First-principles data

pyrargyrite silver orthothioantimonite, neutral antimony vacancy (V_Sb), 28-site supercell, all Δμ = 0 relative to the elemental phases by PBE+D3 => E_f 3.03 eV
GaAlO3 in R-3, neutral O interstitial, 40-atom cell, from the pure elements by GGA-PBE (remark: doubtful: it includes the strain energy of another functional's geometry) => E_f 3.73 eV
kesterite copper zinc tin sulfide, neutral tin on the sulfur site (Sn_S), 32-site supercell, all Δμ = 0 relative to the elemental phases by GGA-PBE => E_f 2.21 eV
Mg₂Cd₃Hg₃Se₈ in No. 16, neutral selenium interstitial (Seᵢ), 32-site supercell, all Δμ = 0 relative to the elemental phases by GGA-PBE => E_f 1.23 eV
ZrTiVN₃ in No. 156, neutral nitrogen vacancy (Vac_N) (next to 3 Ti and 3 V), 24-site supercell, all Δμ = 0 relative to the elemental phases by MACE-MPA-0 (machine-learned potential) => E_f 2.18 eV
HfNbTi₂O₈ in No. 1, neutral titanium interstitial (Tiᵢ), 36-site supercell, all Δμ = 0 relative to the elemental phases by GGA-PBEsol => E_f 0.40 eV
GeSi₃O₈ in No. 65, neutral silicon vacancy (V_Si) (site 1 of 2), 24-site supercell, all Δμ = 0 relative to the elemental phases by DFT-LDA (remark: doubtful: it includes the strain energy of another functional's geometry) => E_f 14.89 eV
In₄AsP₃ in No. 215, neutral arsenic vacancy (V_As), 32-site supercell, all Δμ = 0 relative to the elemental phases by GGA-PBE => E_f 2.59 eV
In4Se3S in P3m1, neutral S-on-Se antisite (site 3 of 3), 32-atom cell, from the pure elements by r²SCAN+D4 (remark: doubtful: it includes the strain energy of another functional's geometry) => E_f -0.17 eV
Rb₃TaO₈ in No. 121, neutral rubidium vacancy (V_Rb) (12-fold site), 24-site supercell, all Δμ = 0 relative to the elemental phases by DFT-LDA => E_f 4.46 eV
HfZrSi₂O₈ in No. 119, neutral hydrogen interstitial (Hᵢ), 36-site supercell, all Δμ = 0 relative to the elemental phases by r²SCAN+D3(BJ) (remark: doubtful: it includes the strain energy of another functional's geometry) => E_f 3.24 eV
Sb3GaSe4Te2, neutral Sb vacancy (site 2 of 3) in a sheet, 20-atom cell, from the pure elements by MACE-MPA-0 (machine-learned potential) => E_f 1.00 eV
alpha-cristobalite SiO2 in P41212, neutral H interstitial, 24-atom cell, O-rich by revPBE (remark: doubtful: it includes the strain energy of another functional's geometry) => E_f 2.41 eV
strontium pernitride (SrN₂) in No. 139, neutral strontium vacancy (V_Sr), 24-atom simulation cell, N-rich chemical potentials by GGA-PBE => E_f 0.84 eV
Ga₃AlO₆ in No. 8, neutral lithium interstitial (Liᵢ), 30-site supercell, all Δμ = 0 relative to the elemental phases by GGA-PBE (remark: doubtful: it includes the strain energy of another functional's geometry) => E_f 1.40 eV
WGeSi in No. 65, neutral silicon on the tungsten site (Si_W) (next to 4 Ge and 6 Si), 36-site supercell, all Δμ = 0 relative to the elemental phases by GGA-PBEsol => E_f 4.06 eV